Simulation summary

With DFT-r2SCAN, we obtain for Al9Ru2Sr (space group #191) a bulk modulus of 82 GPa.
With r2SCAN+U, we obtain for As4Ba2Fe2O11 (space group #140) a distance to the next valence band of its spin of 0.00 eV.
With DFT-r2SCAN, we obtain for Rb2PO3F (rubidium monofluorophosphate) (space group #62) a nearest neighbours (P–O) of 1.51 Å, a nearest neighbours (P–F) of 1.65 Å, a nearest neighbours (Rb–O) of 2.83 Å and a nearest neighbours (Rb–F) of 2.87 Å.
With DFT-r2SCAN, we obtain for IrTe6Ti3 (space group #148) a field gradient Vzz (Te) of 22.7 ×10²¹ V/m² and a field gradient's asymmetry (Te) of 0.07.
With r2SCAN+rVV10, we obtain for RbHgSbCl6 (space group P312) an electron mass (in the ab plane) of 1.1 m_e and an electron mass (along c) of 1.1 m_e.
With r2SCAN+rVV10, we obtain for Bi3Sr2Zn2 (space group #63) an interband ε2 (0.5 eV) of 14, an interband ε2 (0.75 eV) of 18, an interband ε2 (1 eV) of 13, an interband ε2 (1.25 eV) of 13, an interband ε2 (1.5 eV) of 17 and an interband ε2 (2 eV) of 19.
With DFT-r2SCAN, we obtain for PuNi3-type Ir3Y a calculated band gap of 0.00 eV. In experiments on it, the band gap is 0 eV (a metal, no gap).
Calculations on SrLaAlO4 (space group I4mm) with r2SCAN shifted to the HSE06 gap yield an onset of direct absorption at 1 per μm of 5.21 eV, a calculated onset above band gap of 0.65 eV, an onset of direct absorption at 10 per μm of 6.31 eV, a direct absorption at 589 nm of 0.00 per μm and an efficiency of an ideal solar cell 0.5 μm thick by direct absorption of 0.0 %.